Computed values

| crystal | symmetry | case | functional | result |
|---|---|---|---|---|
| cubic Sr3YO | Pm-3m | - | DFT (LDA) | lowest ω_opt(Γ) (< 0 if imaginary) 105.7 1/cm |
| orthorhombic ScSi2 (scandium disilicide) | Cmcm | same cell size and shape as ScGe2 | PET-OMAD-S (machine-learned potential) | lowest ω_opt(Γ) (< 0 if imaginary) 113.8 1/cm |
| orthorhombic GeTe2 (germanium ditelluride) | Pbcn | [100]–[001] shear strain: +6.75% | DFT-r2SCAN | lowest ω_opt(Γ) (< 0 if imaginary) -34.52 1/cm |
| monoclinic Pd3PtSn4 | Pm | - | DFT-PBEsol | lowest ω_opt(Γ) (< 0 if imaginary) 63.13 1/cm |
| trigonal Ba2H3I | P-3m1 | - | DFT (LDA) | lowest ω_opt(Γ) (< 0 if imaginary) 72.62 1/cm; average high-frequency dielectric constant 5.078; direction-averaged n(0) 2.253; extraordinary minus ordinary refractive index -0.092 |
| rhombohedral GdScO2 | R-3m | under an applied pressure of 4 GPa | MACE-MPA-0 (machine-learned potential) | lowest ω_opt(Γ) (< 0 if imaginary) 122.8 1/cm |
| tetragonal B2NP | P-4m2 | +1.6% equibiaxial strain in (001) | DFT-PBEsol | lowest ω_opt(Γ) (< 0 if imaginary) 398.5 1/cm; κl,avg (300 K) 76.52 W m⁻¹ K⁻¹; lattice contribution to the thermal conductivity normal to the c axis at 300 K 77.67 W m⁻¹ K⁻¹; lattice thermal conductivity in the c direction at 300 K 74.22 W m⁻¹ K⁻¹; directionally averaged lattice thermal conductivity at 300 K without isotope scattering 80.34 W m⁻¹ K⁻¹ |
| rhombohedral GeTl2Se2O8 | R-3m | - | DFT-r2SCAN | lowest ω_opt(Γ) (< 0 if imaginary) -89.92 1/cm; average high-frequency dielectric constant 4.130; direction-averaged n(0) 2.032; extraordinary minus ordinary refractive index -0.028 |